Computed values

Calculations on quadruple perovskite V4Pd3CaO12 with r2SCAN yield a formation energy of -2.05 eV/atom.

Calculations on an O-site vacancy in ZnBa3ON2 (space group P4/mmm, no. 123) with DD-RSH-CAM (remark: further charges may be stable) yield a (+2/+1) CTL above the VBM of 0.37 eV, a (+2/+1) CTL below the CBM of 1.40 eV, a (+1/0) CTL above the VBM of 1.50 eV and a (+1/0) CTL below the CBM of 0.27 eV.

Calculations on the (0 1 0) facet of K2Ni(SO4)2·6H2O (space group P21/c, no. 14) (outermost layer O, subsurface H, from the bulk band edges) with r²SCAN+U yield a conduction band minimum below the vacuum level of 1.78 eV.

With HSE06, we obtain for In on Si's site next to In on Si's site in diamond cubic Si (space group Fd-3m) a pair binding energy for p-type limit, EF = Ev (positive means attraction) of 1.07 eV, a pair binding energy for EF = Ev + Eg/2 (positive means attraction) of 0.20 eV, a pair binding energy for n-type limit, EF = Ec (positive means attraction) of -0.60 eV and a pair binding energy for neutral defects (positive means attraction) of 1.07 eV.

Calculations on an O-site vacancy in sillenite-type Bi12GeO20 (site 8c at 0.1 0.1 0.1, in the growth that favours it most) with r²SCAN with HSE06 band edges (remark: further charges may be stable) yield an E_form (EF at midgap) of 0.33 eV.

Calculations on H in an interstitial position in Li4GeO4 (lithium orthogermanate) (space group Cmcm, no. 63) (in the growth that favours it most) with r²SCAN with HSE06 band edges yield an E_form (EF at midgap) of 1.33 eV.

Calculations on the (101) surface of MnS2 (space group Pnnm) (ending in S over Mn) with r2SCAN yield a local magnetic moment of the topmost Mn atoms of 3.57 Bohr magnetons.

Calculations on a N-on-In antisite defect in Ga3InN4 (space group Cm, no. 8) with r²SCAN with HSE06 band edges yield a N_unpaired (q = +2) of 0.00, a N_unpaired (q = +1) of 1 and a N_unpaired (q = 0) of 0.00.